Crystal; System; Functional; Remark; Result
low-density a-InGaZnO₄ (ρ = 5.53 g/cm³); "O atom (neighbours Ga at 1.85 Å (which has 4 O), Ga at 1.89 Å (3 O), Zn at 2.01 Å (4 O); 2.94 Å from the defect) at an O vacancy (charge +1; the missing O was bonded to 1 In and 2 Ga; nearest metals Ga at 1.7 Å, In at 1.8 Å, Ga at 2.5 Å, Zn at 3.4 Å and In at 3.4 Å)"; LAK on r2SCAN geometries; "a learned potential made the glass; this form is never the stable one in HSE06"; "s-orbital spin population in the atom's PAW sphere 0.010 electrons; p-projected spin density integrated over the atomic PAW sphere 0.061 electrons"
amorphous indium gallium oxide with an atomic In:Ga ratio of 1:5; "O atom (neighbours Ga at 1.91 Å (which has 4 O), Ga at 1.97 Å (4 O), Ga at 2.10 Å (4 O); 1.66 Å from the defect) at an O vacancy (charge +1; the missing O was bonded to 3 Ga; nearest metals Ga at 1.8 Å, Ga at 1.8 Å, Ga at 2.0 Å, Ga at 3.3 Å and Ga at 3.5 Å)"; DFT (r2SCAN); "a learned potential made the glass; this form is never the stable one in HSE06"; "s-orbital spin population in the atom's PAW sphere 0.011 electrons; p-projected spin density integrated over the atomic PAW sphere 0.048 electrons"
amorphous 1:4:1 indium-gallium-zinc oxide; "Ga atom (neighbours O at 1.80, 1.84 and 1.87 Å; nearest metal Ga at 2.94 Å; 1.86 Å from the defect) with the most spin in its sphere at an O vacancy (charge +1; the missing O was bonded to 1 In and 2 Ga; nearest metals Ga at 1.8 Å, Ga at 1.9 Å, In at 2.2 Å, Ga at 3.0 Å and Ga at 3.2 Å)"; HSE06 on r2SCAN geometries; "a learned potential made the glass; this form is never the stable one in HSE06"; "s-orbital spin population in the atom's PAW sphere 0.060 electrons; p-projected spin density integrated over the atomic PAW sphere 0.089 electrons; atomic d spin population ρ_d within the PAW radius 0.016 electrons"
amorphous 1:3:6 indium-gallium-zinc oxide; "O atom (neighbours Ga at 1.85 Å (which has 4 O), Ga at 1.87 Å (4 O), Zn at 2.02 Å (5 O); 2.61 Å from the defect) at interstitial H (charge 0; as H on metal; nearest metals Zn at 1.8 Å, Ga at 2.8 Å, Zn at 2.9 Å, Zn at 3.0 Å and Zn at 3.2 Å)"; DFT (r2SCAN); "a learned potential made the glass; the structure isn't a minimum in HSE06; this form is never the stable one in HSE06"; "s-orbital spin population in the atom's PAW sphere 0.003 electrons; p-projected spin density integrated over the atomic PAW sphere 0.044 electrons"
amorphous 1:1:4 indium-gallium-zinc oxide; "Zn atom (neighbours O at 1.94, 1.99 and 2.09 Å; H at 1.80 and 1.95 Å; nearest metal Zn at 2.96 Å; 1.8 Å from the defect) at an O vacancy holding two H (charge +1; as two H on metals; the missing O was bonded to 2 In and 2 Zn; nearest metals Zn at 2.0 Å, In at 2.0 Å, Zn at 2.2 Å, In at 2.9 Å and Ga at 3.0 Å)"; LAK on r2SCAN geometries; "a learned potential made the glass; the structure isn't a minimum in HSE06; this form is never the stable one in HSE06"; "s-orbital spin population in the atom's PAW sphere -0.007 electrons; p-projected spin density integrated over the atomic PAW sphere -0.003 electrons; atomic d spin population ρ_d within the PAW radius 0.056 electrons"
amorphous indium zinc oxide with an atomic In:Zn ratio of 1:3; "Zn atom (neighbours O at 1.98, 2.02, 2.03 and 2.18 Å; nearest metal Zn at 2.92 Å; 2.1 Å from the defect) at an O vacancy (charge +1; the missing O was bonded to 4 Zn; nearest metals Zn at 1.9 Å, Zn at 2.1 Å, Zn at 2.3 Å, Zn at 2.4 Å and Zn at 3.4 Å)"; DFT (r2SCAN); "a learned potential made the glass; the structure isn't a minimum in HSE06; it may ionize in a larger cell; this form is never the stable one in HSE06"; "s-orbital spin population in the atom's PAW sphere 0.011 electrons; p-projected spin density integrated over the atomic PAW sphere 0.012 electrons; atomic d spin population ρ_d within the PAW radius 0.008 electrons"
amorphous 2:3:1 indium-gallium-zinc oxide; "O atom (neighbours Ga at 1.83 Å (which has 4 O), Ga at 1.96 Å (4 O), Ga at 2.00 Å (5 O); 2.84 Å from the defect) at an O vacancy (charge +1; the missing O was bonded to 1 In and 2 Ga; nearest metals Ga at 1.9 Å, In at 2.6 Å, Ga at 2.8 Å, In at 3.2 Å and Ga at 3.5 Å)"; HSE06 on r2SCAN geometries; "a learned potential made the glass; it may ionize in a larger cell; this form is never the stable one in HSE06"; "s-orbital spin population in the atom's PAW sphere 0.010 electrons; p-projected spin density integrated over the atomic PAW sphere 0.035 electrons"
amorphous gallium zinc oxide with an atomic Ga:Zn ratio of 1:5; "Zn atom (neighbours O at 1.96, 2.03 and 2.06 Å; nearest metal Zn at 2.55 Å; 4.14 Å from the defect) at an O vacancy holding one H (charge 0; as H on metal; the missing O was bonded to 1 Ga and 2 Zn; nearest metals Ga at 1.6 Å, Zn at 2.1 Å, Zn at 2.9 Å, Zn at 3.1 Å and Zn at 3.5 Å)"; DFT (r2SCAN); "a learned potential made the glass; this form is never the stable one in HSE06"; "s-orbital spin population in the atom's PAW sphere 0.056 electrons; p-projected spin density integrated over the atomic PAW sphere 0.053 electrons; atomic d spin population ρ_d within the PAW radius 0.013 electrons"
amorphous indium gallium oxide with an atomic In:Ga ratio of 1:2; "O atom (neighbours Ga at 1.80 Å (which has 4 O), Ga at 1.82 Å (3 O); 2.83 Å from the defect) at an O vacancy (charge +1; the missing O was bonded to 2 In and 2 Ga; nearest metals Ga at 1.7 Å, In at 2.0 Å, In at 2.4 Å, Ga at 2.5 Å and Ga at 3.4 Å)"; HSE06 on r2SCAN geometries; "a learned potential made the glass; this form is never the stable one in HSE06"; "s-orbital spin population in the atom's PAW sphere 0.003 electrons; p-projected spin density integrated over the atomic PAW sphere 0.070 electrons"
amorphous 1:3:2 indium-gallium-zinc oxide; "Ga atom (neighbours O at 1.83, 1.83 and 1.88 Å; H at 1.56 Å; nearest metal Zn at 2.88 Å; 1.56 Å from the defect) at an O vacancy holding one H (charge 0; as H on metal; the missing O was bonded to 2 Ga and 1 Zn; nearest metals Ga at 1.7 Å, Zn at 1.9 Å, Ga at 1.9 Å, Ga at 2.9 Å and Zn at 3.5 Å)"; LAK on r2SCAN geometries; "a learned potential made the glass; this form is never the stable one in HSE06"; "s-orbital spin population in the atom's PAW sphere 0.026 electrons; p-projected spin density integrated over the atomic PAW sphere 0.028 electrons; atomic d spin population ρ_d within the PAW radius 0.005 electrons"
amorphous In-Ga-Zn oxide (In:Ga:Zn = 4:1:1); "O atom (neighbours Zn at 1.97 Å (which has 4 O), In at 2.09 Å (5 O), In at 2.09 Å (3 O); 3.5 Å from the defect) at an O vacancy holding one H (charge 0; as H on metal; the missing O was bonded to 1 In and 2 Ga; nearest metals In at 1.9 Å, Zn at 2.0 Å, In at 2.4 Å, In at 2.5 Å and Ga at 3.4 Å)"; DFT (r2SCAN); "a learned potential made the glass; the structure isn't a minimum in HSE06; this form is never the stable one in HSE06"; "s-orbital spin population in the atom's PAW sphere 0.004 electrons; p-projected spin density integrated over the atomic PAW sphere 0.063 electrons"
amorphous indium gallium oxide with an atomic In:Ga ratio of 3:1; "H atom (neighbours In at 1.87 Å (which has 5 O), In at 1.92 Å (5 O); nearest O at 2.31 and 2.58 Å) at an O vacancy holding one H (charge 0; as H on metal; the missing O was bonded to 4 In; nearest metals In at 1.9 Å, In at 2.0 Å, In at 2.4 Å, In at 3.8 Å and In at 3.8 Å)"; DFT (r2SCAN); "a learned potential made the glass; it may ionize in a larger cell; this form is never the stable one in HSE06"; s-orbital spin population in the atom's PAW sphere 0.007 electrons
amorphous gallium zinc oxide with an atomic Ga:Zn ratio of 1:1; "O atom (neighbours Ga at 1.83 Å (which has 3 O), Ga at 1.85 Å (4 O), Zn at 1.91 Å (4 O); 2.95 Å from the defect) at an O vacancy (charge +1; the missing O was bonded to 1 Ga and 2 Zn; nearest metals Ga at 1.8 Å, Zn at 2.1 Å, Zn at 2.2 Å, Ga at 2.9 Å and Ga at 3.3 Å)"; HSE06 on r2SCAN geometries; "a learned potential made the glass; this form is never the stable one in HSE06"; "s-orbital spin population in the atom's PAW sphere 0.012 electrons; p-projected spin density integrated over the atomic PAW sphere 0.045 electrons"
amorphous indium zinc oxide with an atomic In:Zn ratio of 1:5; "O atom (neighbours Zn at 1.99 Å (which has 3 O), Zn at 2.03 Å (4 O), Zn at 2.06 Å (4 O), In at 2.24 Å (6 O); 2.49 Å from the defect) with the most spin in its sphere at interstitial H (charge 0; as H on metal; nearest metals Zn at 1.7 Å, Zn at 1.7 Å, In at 2.8 Å, Zn at 3.0 Å and In at 3.0 Å)"; HSE06 on r2SCAN geometries; "a learned potential made the glass; the structure isn't a minimum in HSE06; this form is never the stable one in HSE06"; "s-orbital spin population in the atom's PAW sphere 0.004 electrons; p-projected spin density integrated over the atomic PAW sphere 0.270 electrons"
amorphous indium zinc oxide with an atomic In:Zn ratio of 1:1; "Zn atom (neighbours O at 1.98, 2.00, 2.01, 2.08 and 2.47 Å; H at 1.70 Å; nearest metal Zn at 2.89 Å; 1.7 Å from the defect) at interstitial H (charge 0; as H on metal; nearest metals Zn at 1.7 Å, In at 2.1 Å, In at 2.4 Å, In at 3.0 Å and In at 3.3 Å)"; HSE06 on r2SCAN geometries; "a learned potential made the glass; the structure isn't a minimum in HSE06; this form is never the stable one in HSE06"; "s-orbital spin population in the atom's PAW sphere -0.016 electrons; p-projected spin density integrated over the atomic PAW sphere -0.008 electrons; atomic d spin population ρ_d within the PAW radius 0.094 electrons"
amorphous 3:1:2 indium-gallium-zinc oxide; "In atom (neighbours O at 2.03, 2.08, 2.16, 2.19 and 2.21 Å; nearest metal Zn at 3.13 Å; 2.21 Å from the defect) at an O vacancy (charge +1; the missing O was bonded to 2 In, 1 Ga and 1 Zn; nearest metals Ga at 1.8 Å, In at 2.2 Å, In at 2.6 Å, Zn at 2.7 Å and Ga at 3.7 Å)"; HSE06 on r2SCAN geometries; "a learned potential made the glass; it may ionize in a larger cell; this form is never the stable one in HSE06"; "s-orbital spin population in the atom's PAW sphere 0.004 electrons; p-projected spin density integrated over the atomic PAW sphere 0.004 electrons; atomic d spin population ρ_d within the PAW radius 0.004 electrons"
amorphous gallium zinc oxide with an atomic Ga:Zn ratio of 5:1; "Ga atom (neighbours O at 1.82, 1.83 and 1.89 Å; nearest metal Ga at 2.72 Å; 1.71 Å from the defect) with the most spin in its sphere at an O vacancy (charge +1; the missing O was bonded to 3 Ga; nearest metals Ga at 1.6 Å, Ga at 1.7 Å, Ga at 2.6 Å, Ga at 3.3 Å and Ga at 3.4 Å)"; HSE06 on r2SCAN geometries; "a learned potential made the glass; the structure isn't a minimum in HSE06; this form is never the stable one in HSE06"; "s-orbital spin population in the atom's PAW sphere 0.054 electrons; p-projected spin density integrated over the atomic PAW sphere 0.095 electrons; atomic d spin population ρ_d within the PAW radius 0.012 electrons"
amorphous In-Ga-Zn oxide (In:Ga:Zn = 5:1:6); "O atom (neighbours Zn at 1.92 Å (which has 4 O), Zn at 1.94 Å (4 O), In at 2.20 Å (4 O), In at 2.30 Å (6 O); 2.79 Å from the defect) at an O vacancy (charge +1; the missing O was bonded to 1 In, 1 Ga and 2 Zn; nearest metals Ga at 1.9 Å, In at 2.0 Å, Zn at 2.0 Å, Zn at 2.8 Å and Zn at 2.9 Å)"; HSE06 on r2SCAN geometries; "a learned potential made the glass; it may ionize in a larger cell; this form is never the stable one in HSE06"; "s-orbital spin population in the atom's PAW sphere 0.005 electrons; p-projected spin density integrated over the atomic PAW sphere 0.041 electrons"
amorphous In-Ga-Zn oxide (In:Ga:Zn = 1:2:1); "O atom (neighbours Ga at 1.86 Å (which has 3 O), Zn at 1.96 Å (4 O), In at 2.17 Å (6 O); 3.42 Å from the defect) at an O vacancy holding one H (charge 0; as H on metal; the missing O was bonded to 2 In and 1 Ga; nearest metals Zn at 1.7 Å, Ga at 1.9 Å, In at 2.4 Å, In at 2.5 Å and In at 3.8 Å)"; LAK on r2SCAN geometries; "a learned potential made the glass; it may ionize in a larger cell; this form is never the stable one in HSE06"; "s-orbital spin population in the atom's PAW sphere 0.009 electrons; p-projected spin density integrated over the atomic PAW sphere 0.059 electrons"
amorphous indium zinc oxide with an atomic In:Zn ratio of 1:2; "O atom (neighbours Zn at 2.05 Å (which has 4 O), In at 2.14 Å (3 O), In at 2.20 Å (6 O), In at 2.36 Å (6 O); 4.83 Å from the defect) at an O vacancy holding one H (charge 0; as H on metal; the missing O was bonded to 4 Zn; nearest metals Zn at 1.7 Å, Zn at 1.8 Å, Zn at 2.3 Å, Zn at 3.2 Å and Zn at 3.4 Å)"; LAK on r2SCAN geometries; "a learned potential made the glass; this form is never the stable one in HSE06"; "s-orbital spin population in the atom's PAW sphere 0.005 electrons; p-projected spin density integrated over the atomic PAW sphere 0.077 electrons"
amorphous Ga-Zn oxide (Ga:Zn = 2:1); "Ga atom (neighbours O at 1.81, 1.87, 1.99 and 2.02 Å; nearest metal Ga at 3.05 Å; 1.84 Å from the defect) at an O vacancy (charge +1; the missing O was bonded to 3 Ga; nearest metals Ga at 1.8 Å, Ga at 1.8 Å, Ga at 2.6 Å, Ga at 3.5 Å and Ga at 3.5 Å)"; LAK on r2SCAN geometries; "a learned potential made the glass; this form is never the stable one in HSE06"; "s-orbital spin population in the atom's PAW sphere 0.011 electrons; p-projected spin density integrated over the atomic PAW sphere 0.016 electrons; atomic d spin population ρ_d within the PAW radius 0.007 electrons"
amorphous indium gallium oxide with an atomic In:Ga ratio of 2:1; "In atom (neighbours O at 2.02, 2.10, 2.11, 2.20 and 2.27 Å; nearest metal Ga at 3.17 Å; 5.28 Å from the defect) at an O vacancy (charge +1; the missing O was bonded to 1 In and 2 Ga; nearest metals Ga at 2.1 Å, Ga at 2.5 Å, In at 2.6 Å, In at 3.3 Å and Ga at 3.3 Å)"; HSE06 on r2SCAN geometries; "a learned potential made the glass; it may ionize in a larger cell; this form is never the stable one in HSE06"; "s-orbital spin population in the atom's PAW sphere 0.008 electrons; p-projected spin density integrated over the atomic PAW sphere 0.002 electrons; atomic d spin population ρ_d within the PAW radius 0.000 electrons"
amorphous In-Ga-Zn oxide (In:Ga:Zn = 3:1:1); "Zn atom (neighbours O at 1.93, 1.97, 2.03 and 2.08 Å; H at 1.72 Å; nearest metal In at 3.02 Å; 1.72 Å from the defect) at interstitial H (charge 0; as H on metal; nearest metals Zn at 1.7 Å, In at 1.9 Å, In at 3.4 Å, In at 3.5 Å and Zn at 3.6 Å)"; LAK on r2SCAN geometries; "a learned potential made the glass; the structure isn't a minimum in HSE06; this form is never the stable one in HSE06"; "s-orbital spin population in the atom's PAW sphere -0.014 electrons; p-projected spin density integrated over the atomic PAW sphere -0.012 electrons; atomic d spin population ρ_d within the PAW radius 0.107 electrons"
amorphous 2:1:2 indium-gallium-zinc oxide; "In atom (neighbours O at 2.07, 2.08, 2.14, 2.27 and 2.29 Å; nearest metal Ga at 3.00 Å; 5.42 Å from the defect) at an O vacancy (charge +1; the missing O was bonded to 2 In, 1 Ga and 1 Zn; nearest metals Ga at 1.8 Å, Zn at 1.9 Å, In at 2.7 Å, In at 2.8 Å and Zn at 3.3 Å)"; DFT (r2SCAN); "a learned potential made the glass; this form is never the stable one in HSE06"; "s-orbital spin population in the atom's PAW sphere 0.001 electrons; p-projected spin density integrated over the atomic PAW sphere 0.000 electrons; atomic d spin population ρ_d within the PAW radius 0.000 electrons"
amorphous indium gallium oxide with an atomic In:Ga ratio of 1:1; "In atom (neighbours O at 2.11, 2.17, 2.20, 2.22, 2.22 and 2.22 Å; nearest metal Ga at 3.02 Å; 5.08 Å from the defect) at an O vacancy (charge +1; the missing O was bonded to 1 In and 2 Ga; nearest metals Ga at 1.8 Å, Ga at 1.9 Å, In at 2.3 Å, In at 3.5 Å and Ga at 3.6 Å)"; HSE06 on r2SCAN geometries; "a learned potential made the glass; this form is never the stable one in HSE06"; "s-orbital spin population in the atom's PAW sphere 0.002 electrons; p-projected spin density integrated over the atomic PAW sphere 0.001 electrons; atomic d spin population ρ_d within the PAW radius 0.001 electrons"
amorphous 1:1:2 indium-gallium-zinc oxide; "In atom (neighbours O at 2.06, 2.08, 2.14 and 2.26 Å; nearest metal Zn at 2.99 Å; 3.03 Å from the defect) with the most spin in its sphere at an O vacancy holding one H (charge 0; as H on metal; the missing O was bonded to 1 In and 2 Zn; nearest metals Zn at 1.8 Å, Zn at 2.2 Å, Zn at 2.8 Å, In at 3.0 Å and Zn at 3.3 Å)"; LAK on r2SCAN geometries; "a learned potential made the glass; it may ionize in a larger cell; this form is never the stable one in HSE06"; "s-orbital spin population in the atom's PAW sphere 0.085 electrons; p-projected spin density integrated over the atomic PAW sphere 0.067 electrons; atomic d spin population ρ_d within the PAW radius 0.014 electrons"
amorphous 3:2:1 indium-gallium-zinc oxide; "O atom (neighbours Ga at 1.85 Å (which has 4 O), Zn at 1.96 Å (4 O), In at 2.07 Å (4 O); 3.66 Å from the defect) at an O vacancy holding one H (charge 0; as H on metal; the missing O was bonded to 3 In; nearest metals In at 2.0 Å, In at 2.3 Å, In at 2.5 Å, In at 3.0 Å and In at 3.5 Å)"; HSE06 on r2SCAN geometries; "a learned potential made the glass; it may ionize in a larger cell; this form is never the stable one in HSE06"; "s-orbital spin population in the atom's PAW sphere 0.008 electrons; p-projected spin density integrated over the atomic PAW sphere 0.061 electrons"